Calculated properties

crystal  space group  theory  result  experimental value
LiCo<sub>2</sub>F<sub>6</sub>  P4<sub>2</sub>nm  r2SCAN+U shifted to the HSE06 gap  refractive index at 589 nm (across c) 1.74; refractive index at 589 nm (along c) 1.49  -
SrIn2As2O7  R32  r2SCAN shifted to the HSE06 gap  refractive index at 589 nm (across c) 1.83; refractive index at 589 nm (along c) 1.75  -
Ba<sub>6</sub>SnGe<sub>2</sub>  Immm  r2SCAN shifted to the HSE06 gap  refractive index at 589 nm (along a) 3.19; refractive index at 589 nm (along b) 3.76; refractive index at 589 nm (along c) 3.39  -
Li2Ba2CeSe5  #12  r2SCAN+rVV10 shifted to the HSE06 gap  refractive index at 589 nm (at 12° from a) 2.59; refractive index at 589 nm (along b) 2.88; refractive index at 589 nm (at 41° from c) 2.94  -
ScUCl<sub>6</sub>  C2/m  r2SCAN+rVV10 shifted to the HSE06 gap  refractive index at 589 nm (at 3° from b) 1.91; refractive index at 589 nm (at 36° from c) 2.71; refractive index at 589 nm (at 19° from a) 2.78  -
K<sub>3</sub>EuF<sub>7</sub>  Cm  r2SCAN shifted to the HSE06 gap  refractive index at 589 nm (at 21° from a) 1.13; refractive index at 589 nm (at 57° from c) 1.53; refractive index at 589 nm (along b) 1.83  -
NaTmMgCl6  P-31c  r2SCAN+rVV10 shifted to the HSE06 gap  refractive index at 589 nm (across c) 1.73; refractive index at 589 nm (along c) 1.71  -
SrLaAsO  Pmc2<sub>1</sub>  r2SCAN+rVV10 shifted to the HSE06 gap  refractive index at 589 nm (along a) 2.86; refractive index at 589 nm (along b) 2.73; refractive index at 589 nm (along c) 3.22  -
La<sub>3</sub>EuZr<sub>4</sub>O<sub>14</sub>  R-3m  r2SCAN shifted to the HSE06 gap  refractive index at 589 nm (across c) 2.01; refractive index at 589 nm (along c) 2.00  -
KAgS<sub>2</sub>  C2/c  r2SCAN+rVV10 shifted to the HSE06 gap  refractive index at 589 nm (along b) 2.10; refractive index at 589 nm (nearly perpendicular to the bc plane) 2.14; refractive index at 589 nm (at 5° from c) 2.67  -
TlRhMo2O8  P-3m1  r2SCAN shifted to the HSE06 gap  refractive index at 589 nm (across c) 2.26; refractive index at 589 nm (along c) 2.12  -
germanium disulphide (GeS<sub>2</sub>)  Ibam  r2SCAN+rVV10 shifted to the HSE06 gap  refractive index at 589 nm (along a) 2.19; refractive index at 589 nm (along b) 2.17; refractive index at 589 nm (along c) 2.47  GeS2 (amorphous): refractive index = 2.1635 (at 532 nm)
NaAgPbCl<sub>4</sub>  Imma  r2SCAN+rVV10 shifted to the HSE06 gap  refractive index at 589 nm (along a) 1.91; refractive index at 589 nm (along b) 1.95; refractive index at 589 nm (along c) 1.93  -
C<sub>23</sub>H<sub>29</sub>O<sub>4</sub>P  P1  r2SCAN+rVV10 shifted to the HSE06 gap  refractive index at 589 nm (at 52° from b) 1.61; refractive index at 589 nm (at 40° from c) 1.70; refractive index at 589 nm (at 33° from a) 1.75  -
TlCdClF<sub>2</sub>  P4mm  r2SCAN+rVV10 shifted to the HSE06 gap  refractive index at 589 nm (across c) 1.90; refractive index at 589 nm (along c) 1.88  -
Cs2Ag2ThS4  C2/m  r2SCAN+rVV10 shifted to the HSE06 gap  refractive index at 589 nm (nearly perpendicular to the ab plane) 2.33; refractive index at 589 nm (along b) 2.45; refractive index at 589 nm (at 4° from a) 2.50  -
Rb2SrV3F12  C2/m  r2SCAN+U shifted to the HSE06 gap  refractive index at 589 nm (at 52° from c) 0.94; refractive index at 589 nm (along b) 1.32; refractive index at 589 nm (at 16° from a) 1.52  -
monoclinic UMo<sub>5</sub>O<sub>16</sub>  -  r2SCAN+U shifted to the HSE06 gap  refractive index at 589 nm (along b) 2.49; refractive index at 589 nm (at 18° from c) 2.76; refractive index at 589 nm (at 17° from a) 3.07  -
(ClF)(Cl2)2  Cm  r2SCAN+rVV10 shifted to the HSE06 gap  refractive index at 589 nm (along b) 1.49; refractive index at 589 nm (perpendicular to the ab plane) 2.03; refractive index at 589 nm (along a) 2.13  -
(NH<sub>4</sub>)<sub>2</sub>MoF<sub>6</sub>  P-3m1  r2SCAN+U+rVV10 shifted to the HSE06 gap  refractive index at 589 nm (across c) 1.60; refractive index at 589 nm (along c) 1.59  -
BaTi(AsO<sub>4</sub>)<sub>2</sub>  P-3  r2SCAN shifted to the HSE06 gap  refractive index at 589 nm (across c) 1.89; refractive index at 589 nm (along c) 1.90  -
La6PtCl11  #12  r2SCAN+rVV10 shifted to the HSE06 gap  refractive index at 589 nm (at 23° from c) 1.87; refractive index at 589 nm (at 27° from a) 1.90; refractive index at 589 nm (along b) 2.67  -
C19H16ClNO2  P-1  r2SCAN+rVV10 shifted to the HSE06 gap  refractive index at 589 nm (nearly perpendicular to the bc plane) 1.64; refractive index at 589 nm (at 9° from b) 1.95; refractive index at 589 nm (at 27° from c) 2.05  -
LiBaAlAs<sub>2</sub>  C2/m  r2SCAN shifted to the HSE06 gap  refractive index at 589 nm (along a) 3.22; refractive index at 589 nm (along b) 3.48; refractive index at 589 nm (perpendicular to the ab plane) 3.59  -
La<sub>3</sub>BeTiS<sub>7</sub>  P6<sub>3</sub>  r2SCAN shifted to the HSE06 gap  refractive index at 589 nm (across c) 2.61; refractive index at 589 nm (along c) 1.25  -
CsPb<sub>2</sub>CrBr<sub>8</sub>  P-1  r2SCAN+U+rVV10 shifted to the HSE06 gap  refractive index at 589 nm (nearly perpendicular to the ac plane) 2.13; refractive index at 589 nm (nearly perpendicular to the bc plane) 2.17; refractive index at 589 nm (at 9° from c) 2.23  -
K<sub>2</sub>TiTeO<sub>6</sub>  R3  r2SCAN shifted to the HSE06 gap  refractive index at 589 nm (across c) 1.91; refractive index at 589 nm (along c) 1.81  -
AuCl<sub>5</sub>  Cmcm  r2SCAN+rVV10 shifted to the HSE06 gap  refractive index at 589 nm (along a) 2.60; refractive index at 589 nm (along b) 2.42; refractive index at 589 nm (along c) 2.32  -
CaBi<sub>2</sub>O<sub>4</sub>  Imma  r2SCAN shifted to the HSE06 gap with spin–orbit coupling  refractive index at 589 nm (along a) 2.67; refractive index at 589 nm (along b) 2.89; refractive index at 589 nm (along c) 2.92  -
C<sub>14</sub>H<sub>8</sub>Cl<sub>2</sub>  P-1  r2SCAN+rVV10 shifted to the HSE06 gap  refractive index at 589 nm (at 25° from a) 1.75; refractive index at 589 nm (at 49° from b) 2.45; refractive index at 589 nm (at 40° from c) 2.61  -
NdAgP<sub>4</sub>O<sub>12</sub>  P2<sub>1</sub>/c  r2SCAN shifted to the HSE06 gap  refractive index at 589 nm (along b) 1.64; refractive index at 589 nm (along a) 1.65; refractive index at 589 nm (perpendicular to the ab plane) 1.67  -
C<sub>22</sub>H<sub>38</sub>N<sub>2</sub>O<sub>6</sub>S<sub>2</sub>  P-1  r2SCAN+rVV10 shifted to the HSE06 gap  refractive index at 589 nm (at 33° from b) 1.57; refractive index at 589 nm (at 34° from a) 1.76; refractive index at 589 nm (at 56° from a) 1.81  -